Calculated properties

Task: estimate the LAK on r2SCAN geometries result for 1.56 at.% V-substituted Ge (Fd-3m, impurity density 6.8×10²⁰ cm⁻³) (periodically repeated neutral dopants, lattice constants fixed at the undoped r2SCAN values, no SOC, L-point conduction band edge) (remark: not checked against measurements).
Answer: majority-spin V d level centre in the valence band, measured from the valence-band maximum -0.73 eV, bottom of the majority-spin V d level in the valence band (above the valence band edge) -1.16 eV, majority-spin V d level top in the VB, measured from the VBM -0.54 eV, V d level filling (majority spin, valence band) 100 % and share on V of the majority-spin V d level in the valence band 53 %